Computed values

At the r2SCAN level, a Ga atom (bonded to 4 O; 2.41 Å from the defect) at interstitial H (charge -1; as a hydroxyl; nearest metals Ga at 2.4 Å, In at 2.6 Å, In at 2.7 Å, Ga at 2.7 Å and Ga at 2.9 Å) in a-InGaZnO4 at a low density of 5.53 g/cm³ (remark: such values missed their lab check; a learned potential made the glass; metals trap two of the electrons, and in HSE06 such forms are almost never as stable as charge +1) shows a quadrupole coupling C_Q of ⁷¹Ga of 16.8 MHz and a field-gradient asymmetry η of 0.73.